| Formula | System | Theory | Remark | NQCC C_Q for Ga-71 [MHz] |
|---|---|---|---|---|
| amorphous InGaZnO4 of low density (5.53 g/cm³) | Ga atom (bonded to 4 O at 1.84 to 1.92 Å), defect-free, quenched sample 4 | LAK on r²SCAN geometries | such values missed their lab check; a learned potential made the glass | 13.4 |